r2SCAN run on cubic Bi12 O20 Y1 (space group I23, #197) finished: net magnetization = 0.00 μB/atom
r²SCAN+rVV10 run on Ac2TeSe (space group R-3m) finished: net magnetization = 0.00 μB/atom
HSE06 run on tetragonal ordered CdSe0.5S0.5 (space group P-4m2, #115) finished: net magnetization = 0.00 μB/atom
HSE06 run on sulvanite-type Cu3NbS4 (space group P-43m) finished: net magnetization = 0.00 μB/atom
r2SCAN run on Mn2Ga3 (space group P-3m1) (remark: the magnetic order is undecided) finished: net magnetization = 1.32 μB/atom
r2SCAN run on monoclinic P2 Rb5 Sb2 (space group C2/m, #12) finished: net magnetization = 0.00 μB/atom
r²SCAN+rVV10 run on tetragonal Mg4 Mn1 Se1 Te4 (space group I-4, #82) finished: net magnetization = 0.00 μB/atom
r2SCAN run on rhombohedral Gd2 H4 S1 (space group R-3m, #166) finished: net magnetization = 0.00 μB/atom
HSE06 run on cubic Bi4Ge3O12 (bismuth germanate) (space group I-43d, #220) finished: net magnetization = 0.00 μB/atom
HSE06 run on tetragonal Ca1 Cu1 F1 S1 (space group P4/nmm, #129) finished: net magnetization = 0.00 μB/atom
r2SCAN run on tetragonal B1 Pt3 Th1 (space group P4mm, #99) finished: net magnetization = 0.00 μB/atom
r²SCAN+rVV10 run on tetragonal Rh1 Te2 Th3 (space group P4/mmm, #123) (remark: the magnetic order is undecided) finished: net magnetization = 0.19 μB/atom
HSE06 run on cubic ordered CdSe0.875S0.125 (space group F-43m, #216) finished: net magnetization = 0.00 μB/atom
r2SCAN run on orthorhombic potassium perchlorate finished: net magnetization = 0.00 μB/atom
r²SCAN+rVV10 run on V2Mo2O11 (space group R-3m) finished: net magnetization = 0.00 μB/atom
r²SCAN+U run on triclinic Ca1 Mn1 O8 P2 Sr1 (space group P-1, #2) finished: net magnetization = 0.00 μB/atom
r2SCAN run on Ca2In2S5 (space group P-3m1) finished: net magnetization = 0.00 μB/atom
rev-vdW-DF2 run on trigonal Ag2 Ca1 Se2 (space group P-3m1, #164) finished: net magnetization = 0.00 μB/atom
r²SCAN+rVV10 run on rhombohedral Ba1 Ga1 (space group R-3m, #166) finished: net magnetization = 0.00 μB/atom
r²SCAN+rVV10 run on tetragonal B2 Rh5 Sc2 Zn1 (space group P4/mbm, #127) finished: net magnetization = 0.00 μB/atom
r2SCAN run on ZnIn2GeN4 (space group Pc) finished: net magnetization = 0.00 μB/atom
revTPSS run on Pd4S (space group P-421c) finished: net magnetization = 0.00 μB/atom
r2SCAN run on orthorhombic Ba1 Pt1 Sn2 (space group Cmcm, #63) finished: net magnetization = 0.00 μB/atom
r2SCAN run on cubic AlF3 (aluminium fluoride) (space group Pm-3m, #221) finished: net magnetization = 0.00 μB/atom